a-In–Ga–Zn–O with cation ratio In:Ga:Zn = 3:1:1, 13 O atoms (those within 4 Å of the defect) at an O vacancy holding one H (charge +1; as H on metal; the missing O was bonded to 2 In and 1 Ga; nearest metals Ga at 1.8 Å, In at 2.1 Å, In at 2.6 Å, In at 3.2 Å and In at 3.7 Å) / r2SCAN (remark: not checked against measurements; a learned potential made the glass; without the cell's charged background, about 0.2 eV higher per unit of positive charge) / mean O 1s ΔBE (initial state, same atoms, defective minus defect-free): 0.15 eV
a-In–Ga–Zn–O with cation ratio In:Ga:Zn = 1:2:1, 12 O atoms (those within 4 Å of the defect) at an O vacancy (charge +2; the missing O was bonded to 1 In, 1 Ga and 1 Zn; nearest metals Zn at 2.5 Å, In at 2.8 Å, Ga at 2.9 Å, Ga at 3.2 Å and Zn at 3.3 Å) / r2SCAN (remark: not checked against measurements; a learned potential made the glass; without the cell's charged background, about 0.2 eV higher per unit of positive charge) / mean O 1s ΔBE (initial state, same atoms, defective minus defect-free): 0.16 eV
am-In2O3, 11 O atoms (those within 4 Å of the defect) at an O vacancy (charge 0; the missing O was bonded to 4 In; nearest metals In at 1.7 Å, In at 2.2 Å, In at 2.3 Å, In at 2.6 Å and In at 3.8 Å) / r2SCAN (remark: not checked against measurements; a learned potential made the glass; it may ionize in a larger cell; includes a lasting rearrangement of the glass) / mean O 1s ΔBE (initial state, same atoms, defective minus defect-free): 0.11 eV
amorphous In-Zn oxide (In:Zn = 1:1), 11 O atoms (those within 4 Å of the defect) at an O vacancy (charge 0; the missing O was bonded to 4 In; nearest metals In at 1.4 Å, In at 2.0 Å, In at 2.4 Å, In at 2.5 Å and Zn at 3.3 Å) / r2SCAN (remark: not checked against measurements; a learned potential made the glass) / mean O 1s ΔBE (initial state, same atoms, defective minus defect-free): 0.11 eV
amorphous oxide of Ga and Zn in the atomic ratio 5:1, 13 O atoms (those within 4 Å of the defect) at an O vacancy holding one H (charge +1; as H on metal; the missing O was bonded to 3 Ga; nearest metals Ga at 1.9 Å, Ga at 2.0 Å, Ga at 2.1 Å, Ga at 3.0 Å and Ga at 3.5 Å) / r2SCAN (remark: not checked against measurements; a learned potential made the glass; without the cell's charged background, about 0.2 eV higher per unit of positive charge) / mean O 1s ΔBE (initial state, same atoms, defective minus defect-free): 0.09 eV
amorphous oxide of Ga and Zn in the atomic ratio 1:2, 13 O atoms (those within 4 Å of the defect) at an O vacancy (charge 0; the missing O was bonded to 1 Ga and 3 Zn; nearest metals Zn at 1.7 Å, Zn at 1.8 Å, Zn at 1.9 Å, Ga at 3.0 Å and Zn at 3.2 Å) / r2SCAN (remark: not checked against measurements; a learned potential made the glass; includes a lasting rearrangement of the glass) / mean O 1s ΔBE (initial state, same atoms, defective minus defect-free): -0.16 eV
am-Ga2O3, 13 O atoms (those within 4 Å of the defect) at interstitial H (charge -1; as H on metal; nearest metals Ga at 1.5 Å, Ga at 2.6 Å, Ga at 2.6 Å, Ga at 2.7 Å and Ga at 3.4 Å) / r2SCAN (remark: not checked against measurements; a learned potential made the glass; usually not the lowest form at this charge; without the cell's charged background, about 0.2 eV higher per unit of positive charge) / mean O 1s ΔBE (initial state, same atoms, defective minus defect-free): -0.09 eV
a-In–Ga–Zn–O with cation ratio In:Ga:Zn = 2:3:1, 12 non-hydroxyl O atoms (those within 4 Å of the defect) at interstitial H (charge +1; as a hydroxyl; nearest metals Ga at 2.4 Å, Ga at 2.5 Å, In at 2.7 Å, Ga at 2.9 Å and Ga at 3.0 Å) / r2SCAN (remark: not checked against measurements; a learned potential made the glass; without the cell's charged background, about 0.2 eV higher per unit of positive charge) / mean O 1s ΔBE (initial state, same atoms, defective minus defect-free): 0.15 eV
a-In–Ga–Zn–O with cation ratio In:Ga:Zn = 5:1:3, 14 non-hydroxyl O atoms (those within 4 Å of the defect) at two interstitial H from a split H2 (charge 0; as one H on metal and a hydroxyl; the metals nearest to either H are Zn at 1.7 Å, Zn at 2.0 Å, In at 2.5 Å, In at 2.6 Å and In at 2.6 Å) / r2SCAN (remark: not checked against measurements; a learned potential made the glass) / mean O 1s ΔBE (initial state, same atoms, defective minus defect-free): -0.02 eV
amorphous In-Ga-Zn oxide (In:Ga:Zn = 2:1:3), 12 O atoms (those within 4 Å of the defect) at an O vacancy holding one H (charge +1; as H on metal; the missing O was bonded to 2 In and 1 Ga; nearest metals In at 2.1 Å, In at 2.3 Å, Ga at 2.7 Å, Zn at 3.0 Å and Ga at 3.2 Å) / r2SCAN (remark: not checked against measurements; a learned potential made the glass; includes a lasting rearrangement of the glass; without the cell's charged background, about 0.2 eV higher per unit of positive charge) / mean O 1s ΔBE (initial state, same atoms, defective minus defect-free): 0.17 eV
amorphous oxide of Ga and Zn in the atomic ratio 1:5, 13 non-hydroxyl O atoms (those within 4 Å of the defect) at interstitial H (charge -1; as a hydroxyl; nearest metals Zn at 2.4 Å, Ga at 2.4 Å, Zn at 2.5 Å, Zn at 2.7 Å and Zn at 2.7 Å) / r2SCAN (remark: not checked against measurements; a learned potential made the glass; metals trap two of the electrons, and in HSE06 such forms are almost never as stable as charge +1; includes a lasting rearrangement of the glass; without the cell's charged background, about 0.2 eV higher per unit of positive charge) / mean O 1s ΔBE (initial state, same atoms, defective minus defect-free): -0.04 eV